Simulation summary

Crystal  Symmetry  Theory  Remark  Result
Al₂CoCuNi  P3m1, trigonal  EAM (force field)  -  arithmetic mean of the Voigt and Reuss shear moduli 21.00 GPa; modulus of elasticity (Hill average) 59.02 GPa; elastic stiffness coefficient c11 131.6 GPa; elastic stiffness coefficient c12 104.8 GPa; elastic stiffness coefficient c13 71.47 GPa; elastic stiffness coefficient c33 175.5 GPa
Br₂Cl₂Hf  P2/c, monoclinic  rev-vdW-DF2  -  arithmetic mean of the Voigt and Reuss shear moduli 5.63 GPa; modulus of elasticity (Hill average) 14.74 GPa; Hill-averaged Poisson ratio 0.308
Ag₇Cu  Cmmm, orthorhombic  PET-OMat-S (machine-learned potential)  -  arithmetic mean of the Voigt and Reuss shear moduli 17.93 GPa; modulus of elasticity (Hill average) 50.44 GPa; Hill-averaged Poisson ratio 0.407; isotropic aggregate VP 3.389 km/s; transverse elastic wave velocity in the polycrystal 1.344 km/s; Debye temperature derived from elastic moduli 175.9 K
Ti3W3Al2  R32  EAM (force field)  -  arithmetic mean of the Voigt and Reuss shear moduli 62.29 GPa; modulus of elasticity (Hill average) 167.5 GPa; elastic stiffness coefficient c11 245.5 GPa; elastic stiffness coefficient c12 121.6 GPa; elastic stiffness coefficient c13 156.6 GPa; elastic stiffness coefficient c33 266.5 GPa
Hf₂KLaO₆  C2/m, monoclinic  MACE-MPA-0+D3(BJ) (machine-learned potential)  -  arithmetic mean of the Voigt and Reuss shear moduli 35.03 GPa; modulus of elasticity (Hill average) 92.29 GPa; Hill-averaged Poisson ratio 0.317; isotropic aggregate VP 4.842 km/s; transverse elastic wave velocity in the polycrystal 2.505 km/s; Debye temperature derived from elastic moduli 314.2 K
CuTa2O6  P-1  DFT (PBEsol)  not the ground state  arithmetic mean of the Voigt and Reuss shear moduli 54.54 GPa; modulus of elasticity (Hill average) 139.9 GPa; maximum local spin moment 0.620 Bohr magnetons; Hill-averaged Poisson ratio 0.282; isotropic aggregate VP 4.817 km/s; transverse elastic wave velocity in the polycrystal 2.652 km/s
NZnZr₂  Cmcm, orthorhombic  PET-MAD-S 1.6 (machine-learned potential)  -  arithmetic mean of the Voigt and Reuss shear moduli 80.89 GPa; modulus of elasticity (Hill average) 201.8 GPa; Hill-averaged Poisson ratio 0.248; isotropic aggregate VP 5.874 km/s; transverse elastic wave velocity in the polycrystal 3.402 km/s; Debye temperature derived from elastic moduli 450.4 K
As₂Ca₆Ni  P6̄2m, hexagonal  PET-OMat-S (machine-learned potential)  -  arithmetic mean of the Voigt and Reuss shear moduli 19.69 GPa; modulus of elasticity (Hill average) 50.30 GPa; elastic stiffness coefficient c11 64.41 GPa; elastic stiffness coefficient c12 29.86 GPa; elastic stiffness coefficient c13 22.45 GPa; elastic stiffness coefficient c33 60.98 GPa
Au₃La₃Mg₂Sn  Amm2, orthorhombic  MACE-MPA-0 (machine-learned potential)  -  arithmetic mean of the Voigt and Reuss shear moduli 25.18 GPa; modulus of elasticity (Hill average) 66.40 GPa; Hill-averaged Poisson ratio 0.318; isotropic aggregate VP 3.346 km/s; transverse elastic wave velocity in the polycrystal 1.727 km/s; Debye temperature derived from elastic moduli 195.1 K
Co₄Fe  R3̄m, rhombohedral  MEAM (force field)  -  arithmetic mean of the Voigt and Reuss shear moduli 76.95 GPa; modulus of elasticity (Hill average) 205.8 GPa; elastic stiffness coefficient c11 367.2 GPa; elastic stiffness coefficient c12 153.3 GPa; elastic stiffness coefficient c13 111.5 GPa; elastic stiffness coefficient c33 407.0 GPa
OSbYZn  P4/nmm, tetragonal  DFT (PBEsol)  -  arithmetic mean of the Voigt and Reuss shear moduli 25.62 GPa; modulus of elasticity (Hill average) 68.89 GPa; elastic stiffness coefficient c11 169.1 GPa; elastic stiffness coefficient c12 32.87 GPa; elastic stiffness coefficient c13 42.22 GPa
In₆Mg₂Sr  Immm, orthorhombic  MACE-MPA-0 (machine-learned potential)  -  arithmetic mean of the Voigt and Reuss shear moduli 10.34 GPa; modulus of elasticity (Hill average) 28.10 GPa; Hill-averaged Poisson ratio 0.360; isotropic aggregate VP 2.967 km/s; transverse elastic wave velocity in the polycrystal 1.389 km/s; Debye temperature derived from elastic moduli 152.6 K
LaRh2Si2N  I4/mmm  PET-OMat-S (machine-learned potential)  -  arithmetic mean of the Voigt and Reuss shear moduli 71.33 GPa; modulus of elasticity (Hill average) 186.0 GPa; elastic stiffness coefficient c11 214.3 GPa; elastic stiffness coefficient c12 123.1 GPa; elastic stiffness coefficient c13 113.7 GPa; elastic stiffness coefficient c33 308.1 GPa
C₁₆N₈H₄₈Br₃Cl  P1, triclinic  DFT (PBEsol)  -  arithmetic mean of the Voigt and Reuss shear moduli 5.01 GPa; modulus of elasticity (Hill average) 12.82 GPa; max. Γ phonon freq. (computed cell) 3222 1/cm; excess enthalpy over a mechanical mixture of P21/c C₄N₂H₁₂Br and P21/c C₄N₂H₁₂Cl 0.180 meV atom⁻¹; Hill-averaged Poisson ratio 0.279; isotropic aggregate VP 3.269 km/s
spinel Al₂CdO₄  Fd3̄m, cubic  HSE06 hybrid DFT  -  arithmetic mean of the Voigt and Reuss shear moduli 75.49 GPa; modulus of elasticity (Hill average) 200.8 GPa; elastic stiffness coefficient c11 252.5 GPa; elastic stiffness coefficient c12 168.2 GPa; elastic stiffness coefficient c44 111.5 GPa; Hill-averaged Poisson ratio 0.330
BaO₁₂Ru₂SrTe₂  C2, monoclinic  SevenNet-l3i5 (machine-learned potential)  -  arithmetic mean of the Voigt and Reuss shear moduli 31.19 GPa; modulus of elasticity (Hill average) 83.24 GPa; max. Γ phonon freq. (computed cell) 613.9 1/cm; excess enthalpy over a mechanical mixture of P312 SrRuTeO₆ and P312 BaRuTeO₆ 6.053 meV atom⁻¹; Hill-averaged Poisson ratio 0.334; isotropic aggregate VP 4.878 km/s
MoNiO₄  Cmcm, orthorhombic  PET-OMat-S (machine-learned potential)  -  arithmetic mean of the Voigt and Reuss shear moduli 40.46 GPa; modulus of elasticity (Hill average) 100.5 GPa; Hill-averaged Poisson ratio 0.242; isotropic aggregate VP 5.098 km/s; transverse elastic wave velocity in the polycrystal 2.973 km/s; Debye temperature derived from elastic moduli 415.2 K
MoNiCu  P-6m2  EAM (force field)  -  arithmetic mean of the Voigt and Reuss shear moduli 44.93 GPa; modulus of elasticity (Hill average) 120.5 GPa; elastic stiffness coefficient c11 214.3 GPa; elastic stiffness coefficient c12 98.99 GPa; elastic stiffness coefficient c13 63.20 GPa; elastic stiffness coefficient c33 252.6 GPa
F₈Ni₂Pt  C2/m, monoclinic  DFT (PBEsol)  not the ground state  arithmetic mean of the Voigt and Reuss shear moduli 31.54 GPa; modulus of elasticity (Hill average) 83.73 GPa; maximum local spin moment 1.637 Bohr magnetons; Hill-averaged Poisson ratio 0.328; isotropic aggregate VP 4.516 km/s; transverse elastic wave velocity in the polycrystal 2.287 km/s
Cu₂Rb₂S₄Zr  C2/m, monoclinic  SevenNet-l3i5 (machine-learned potential)  -  arithmetic mean of the Voigt and Reuss shear moduli 22.50 GPa; modulus of elasticity (Hill average) 57.62 GPa; Hill-averaged Poisson ratio 0.280; isotropic aggregate VP 4.152 km/s; transverse elastic wave velocity in the polycrystal 2.294 km/s; Debye temperature derived from elastic moduli 270.3 K
Ti4Pd4Au3  I4/mmm  PET-OMat-S (machine-learned potential)  -  arithmetic mean of the Voigt and Reuss shear moduli 44.80 GPa; modulus of elasticity (Hill average) 122.5 GPa; elastic stiffness coefficient c11 182.1 GPa; elastic stiffness coefficient c12 164.9 GPa; elastic stiffness coefficient c13 108.4 GPa; elastic stiffness coefficient c33 251.1 GPa
Al₃As₄Ga  P4̄3m, cubic  DFT-LDA  -  arithmetic mean of the Voigt and Reuss shear moduli 43.51 GPa; modulus of elasticity (Hill average) 109.2 GPa; elastic stiffness coefficient c11 114.1 GPa; elastic stiffness coefficient c12 54.32 GPa; elastic stiffness coefficient c44 55.98 GPa; Hill-averaged Poisson ratio 0.255
BiO₈V₂Y  I4̄m2, tetragonal  HSE06 hybrid DFT  -  arithmetic mean of the Voigt and Reuss shear moduli 46.27 GPa; modulus of elasticity (Hill average) 124.1 GPa; excess enthalpy over a mechanical mixture of I41/amd BiVO₄ and I41/amd YVO₄ 5.07 meV atom⁻¹; Hill-averaged Poisson ratio 0.341; isotropic aggregate VP 6.013 km/s; transverse elastic wave velocity in the polycrystal 2.954 km/s
Zr3TiSi4O16  C2  rigid-ion Morse (force field)  -  arithmetic mean of the Voigt and Reuss shear moduli 104.5 GPa; modulus of elasticity (Hill average) 272.6 GPa; max. Γ phonon freq. (computed cell) 939.6 1/cm; Hill-averaged Poisson ratio 0.304; isotropic aggregate VP 8.776 km/s; transverse elastic wave velocity in the polycrystal 4.653 km/s